| compound | space group | case | theory | E(α = 1 μm⁻¹) with SOC [eV] |
|---|---|---|---|---|
| W3HfCl10 | C2/m | gap: G0W0, wavelength: 589, thickness: 500 | r2SCAN with spin-orbit coupling, by independent particles and with the shift to G0W0's gap, where absorption reaches 1 per μm | 4.74 |